DFT results

Formula	Method	Remark	ΔH_f (neutral, Δμ_Se = 0, bulk Se reference) [eV]	Defect formation energy in the neutral charge state, W-rich limit [eV]	Defect formation energy in the neutral charge state, Se-rich limit [eV]
same-plane nearest-neighbor selenium vacancy pair in an isolated 2H-WSe2 monolayer	r2SCAN+rVV10	not checked against measurements	5.74	4.12	5.74